r2SCAN meta-GGA run on Bi1 Br5 I1 In1 Na2 (space group P1) finished: minimum optical phonon frequency ω_min at the Γ point (imaginary modes negative) = 32.60 cm-1, mean electronic dielectric constant ε_∞ = 4.186, directionally averaged long-wavelength refractive index = 2.046
rVV10 run on NbBS (space group R-3m) finished: minimum optical phonon frequency ω_min at the Γ point (imaginary modes negative) = 131.8 cm-1
r2SCAN meta-GGA run on CsK2Cu3As2 (space group R-3m), at 8 GPa finished: minimum optical phonon frequency ω_min at the Γ point (imaginary modes negative) = 82.97 cm-1
DFT (PBEsol) run on GeSi3C4 (space group P-4m2), +1.5% uniaxial strain along [001] finished: minimum optical phonon frequency ω_min at the Γ point (imaginary modes negative) = 203.5 cm-1, mean electronic dielectric constant ε_∞ = 7.328, directionally averaged long-wavelength refractive index = 2.707